Tc3S2Br5 (R3)
functional: hybrid DFT (HSE06)
theoretical band gap: 1.9 eV

Ti2ScNaO6 (R3, no. 146)
functional: hybrid DFT (HSE06)
theoretical band gap: 5.2 eV

beta-BeO2H2
functional: hybrid DFT (HSE06)
theoretical band gap: 7.5 eV

PdTiF6 (R-3)
functional: hybrid DFT (HSE06)
theoretical band gap: 4.1 eV

U4Co7Si6 (Im-3m), no spin
functional: DFT (r2SCAN)
theoretical band gap: 0.0 eV

MnNiYO4 (P21, no. 4)
functional: r²SCAN+U+rVV10
theoretical band gap: 1.9 eV

IrTeI (Pmmn, no. 59)
functional: hybrid DFT (HSE06)
theoretical band gap: 0.0 eV

SnBr3 (R-3)
functional: an optimally tuned hybrid with spin-orbit coupling
theoretical band gap: 2.4 eV

MoSc2PtO6 (Cmmm, no. 65)
functional: hybrid DFT (HSE06)
theoretical band gap: 2.0 eV

Ni3W2Si (P63/mmc, no. 194)
functional: DFT (r2SCAN)
theoretical band gap: 0.0 eV

Si3H3OBr7·H2O (P1, no. 1)
functional: r²SCAN+D4
theoretical band gap: 4.3 eV

ordered Mg1.5Zn1.5Sb2 (P3m1, no. 156)
functional: hybrid DFT (HSE06)
theoretical band gap: 0.0 eV